Computed values

When Li5TlO4 (P42/nmc) is calculated with HSE06, the calculated minimum direct band gap is 3.30 eV, the calculated SOC-corrected band gap is 3.31 eV and the calculated lowest direct bandgap including spin-orbit interaction is 3.31 eV.
We ran r²SCAN on Cu3SiS4 (I-42m) and found that its volume is 17 A^3/atom.
When C12H12BrP (C2/m) is calculated with r2SCAN+rVV10, the electron effective mass mn* (density of states) is 3.0 mₑ, the electron effective density of states (Nc) at 300 K is 1.3e+20 cm⁻³, the ΔE to next CB is 0.01 eV, the mh* is 2.5 mₑ, the hole DOS mass mdh is 6.9 mₑ and the effective density of states at the valence band edge at 300 K is 4.5e+20 cm⁻³.
We ran r2SCAN+rVV10 on K4AuHI2 (P2/m) and found that its mean Bader charge on potassium atoms is 0.81 e, its mean Bader charge on gold atoms is -0.81 e, its mean Bader charge on hydrogen atoms is -0.80 e and its mean Bader charge on iodine atoms is -0.82 e.
When NaInBr3 (R3) is calculated with HSE06, the calculated bandgap energy is 2.5 eV.
When augelite Al2(PO4)(OH)3 is calculated with r²SCAN, the r2SCAN band gap before spin-orbit correction is 6.19 eV.
We ran r2SCAN shifted to the HSE06 gap on Sr2CuF8 (P-1) and found that its static refractive index n(0) is 1.66, its optical permittivity ε_opt is 2.76, its n at 589 nm is 1.73, its optical birefringence (λ → ∞) is 0.264, its birefringence at a wavelength of 589 nm is 0.315 and its V-number is 11.
We ran r²SCAN on YbPd2Si (Pnma) and found that its ħω_p (intraband, unscreened) is 2.46 eV, its smallest eigenvalue of the unscreened plasma frequency tensor is 1.91 eV, its lowest plasmon frequency is 15.09 eV, its solar absorptance of an opaque sample is 45 %, its luminous transmittance of a 10 nm thick film is 27 % and its bandwidth of hyperbolic dispersion is 0.00 eV.
When ScHf5P6 (C2/m) is calculated with r²SCAN, the reflectance at 450 nm is 35 %, the reflectance at 550 nm is 36 %, the reflectance at 633 nm is 36 % and the reflectance at 650 nm is 37 %.
We ran HSE06 on TlH2F3 (C2/c) and found that its calculated bandgap energy is 5.8 eV.
We ran r2SCAN+rVV10 shifted to the HSE06 gap on C14H18ClNO3 (P-1) and found that its refractive index at 589 nm in a direction 41° from the a axis is 1.54, its refractive index at 589 nm in a direction 50° from the b axis is 1.73 and its 589 nm refractive index for polarization 25° off the c-axis is 1.86.
We ran r2SCAN+rVV10 shifted to the HSE06 gap on RbCa2NpBr8 (P2/m) and found that its static refractive index n(0) is 1.72, its optical permittivity ε_opt is 2.96, its n at 589 nm is 1.75, its optical birefringence (λ → ∞) is 0.036, its birefringence at a wavelength of 589 nm is 0.041 and its V-number is 38.
We ran r2SCAN shifted to the HSE06 gap on ZnAu2O4 (I41/amd) and found that its static refractive index n(0) is 2.26, its optical permittivity ε_opt is 5.13, its n at 589 nm is 2.38, its optical birefringence (λ → ∞) is 0.497, its birefringence at a wavelength of 589 nm is 0.567 and its E_onset (direct absorption, α = 1/μm) is 3.13 eV.
When CaLa5Se6 (C2/m) is calculated with r2SCAN+rVV10, the ħω_p (intraband, unscreened) is 3.79 eV, the smallest eigenvalue of the unscreened plasma frequency tensor is 3.60 eV, the lowest plasmon frequency is 11.32 eV, the solar absorptance of an opaque sample is 48 %, the luminous transmittance of a 10 nm thick film is 71 % and the bandwidth of hyperbolic dispersion is 0.00 eV.
When Zn2P2Se6 (C2/m) is calculated with r2SCAN+rVV10, the hole effective mass at 3° from the normal to the ab plane is 4.1 mₑ and the hole mass transverse to that direction is 0.43 mₑ.
When Mg3In4 (Cmmm) is calculated with r²SCAN, the number of electrons in occupied 5s states per In atom is 1.4, the In 5s-band center vs. EF (occupied states) is -5.36 eV, the number of electrons in occupied 5p states per In atom is 2.5 and the In 5p-band center vs. EF (occupied states) is -3.06 eV.
We ran r2SCAN+rVV10 on Cu2MgGeTe4 (I-42m) and found that its effective mass of electrons is 0.33 mₑ.
When EuAg5 (P6/mmm) is calculated with r²SCAN, the magnetic moment per atom is 1.2 μB/atom.
When BaUO2(PO4)F (P21/c) is calculated with r²SCAN, the modulus of rigidity (G) is 30.0 GPa, the tensile modulus is 76.9 GPa, the Poisson's ratio (μ) is 0.28, the mass per unit volume is 5.72 g/cm3, the bulk modulus B is 55.6 GPa and the Ranganathan–Ostoja-Starzewski anisotropy index is 0.71.
When Ba2Pt4AuAs3 (P-4m2) is calculated with r²SCAN, the dip position in the reflection spectrum is 700 nm and the reflectance R(λ_dip) is 44 %.
When GeV2Br6 (C2/m) is calculated with r2SCAN+U+rVV10, the effective mass of electrons is 0.89 mₑ.
When Ce3Pa2PuN6 (C2/m) is calculated with r²SCAN, the 5d-projected local density of states at the Fermi level per eV per cerium atom is 0.39, the 4f-projected local density of states at the Fermi level per eV per cerium atom is 0.99, the 6d-projected local density of states at the Fermi level per eV per protactinium atom is 0.17, the 5f-projected local density of states at the Fermi level per eV per protactinium atom is 0.61, the 6d-projected local density of states at the Fermi level per eV per plutonium atom is 0.29 and the 5f-projected local density of states at the Fermi level per eV per plutonium atom is 0.91.
When B2 YbRh is calculated with r²SCAN, the 5d-projected local density of states at the Fermi level per eV per ytterbium atom is 0.33, the 4f-projected local density of states at the Fermi level per eV per ytterbium atom is 2.87 and the 4d-projected local density of states at the Fermi level per eV per rhodium atom is 0.29.
We ran r²SCAN on YSc3In4 (Pmma) and found that its number of electrons in occupied 4d states per Y atom is 2.3, its Y 4d-band center vs. EF (occupied states) is -2.06 eV, its number of electrons in occupied 3d states per Sc atom is 1.9, its Sc 3d-band center vs. EF (occupied states) is -1.51 eV, its number of electrons in occupied 5s states per In atom is 1.2 and its In 5s-band center vs. EF (occupied states) is -6.02 eV.